First-principles data

| formula | space group | system | functional | energy difference ΔE with respect to the unstrained lattice [meV per atom] | uniaxial stress σ (positive in tension) [GPa] |
|---|---|---|---|---|---|
| Ti2CuAl2 | R3m | +2% uniaxial strain along [0001], other dimensions held | EAM (force field) | 2.536 | 2.400 |